Calculated properties

Q: What does HSE06 hybrid DFT give for a defect pair of Hf-site Zr and Hf-site Ti (Zr$_\text{Hf}$–Ti$_\text{Hf}$) in monoclinic HfO$_{2}$ (P2$_{1}$/c) (charge +1, spin 1/2, about C1 symmetry, nucleus: Ti with 7 O at 1.88 to 2.24 Å, part of the defect, 2.06 Å from the atom with the most spin)?
A: The spin density integrated over the atom's Voronoi cell is -0.035 electrons, the s-projected spin magnetization within the atom's PAW sphere is -0.002 electrons, the p contribution to the site's PAW-sphere spin magnetisation is -0.003 electrons and the d-orbital spin population in the atom's PAW sphere is -0.035 electrons.